Calculated properties

crystal, space group, functional, remark, energy of mixing from Ca4GeSe5 and Ca4GeTe5 in the I4 structure [meV/atom]
Ca4GeTe3Se2, P1, optB88-vdW, doubtful: it includes the strain energy of another functional's geometry, 26.11